r2SCAN+rVV10 run on (110) surface of germanium with every outermost atom terminated by a single fluorine atom, etch step (*Ge)(*GeF)GeF2 + HF(g) → (*GeF)GeF3 + *GeH (HF breaking the Ge-Ge back bond; once the site has reacted with 1 F2), 1.36 nm² cell finished: product Ge-F bond length (new bond) = 1.76 angstrom, product Ge-H bond length (new bond) = 1.54 angstrom